DFT results

OFR2 gives ZrMoGe4 in Cmmm, No. 65 (with the lattice vectors of WMoGe4) a density of states within about 0.2 eV of the Fermi level of 0.356 states/eV per atom.
SevenNet-l3i5 (machine-learned potential) predicts that HfVF6 in Fm-3m, No. 225 has a lowest optical phonon at the zone centre (negative if imaginary) of 15.63 cm⁻¹.